Computed values

According to r²SCAN, Zn$_{5}$Pd$_{6}$Y (space group #65) has a width of the hyperbolic region of 0.00 eV and an average interband dielectric loss factor ε″ over the 800–2500 nm band of 35.

At the r²SCAN level, Y2Pd3PtGe4 (space group P-4m2) shows a width of the hyperbolic region of 0.00 eV and an average interband dielectric loss factor ε″ over the 800–2500 nm band of 30.

According to r²SCAN, Sr2Rh3PtGa4 (space group P-4m2) has a width of the hyperbolic region of 0.00 eV and an average interband dielectric loss factor ε″ over the 800–2500 nm band of 45.

According to r²SCAN, CuPt$_{3}$Ba$_{2}$Ge$_{4}$ (space group #115) has a width of the hyperbolic region of 0.00 eV and an average interband dielectric loss factor ε″ over the 800–2500 nm band of 34.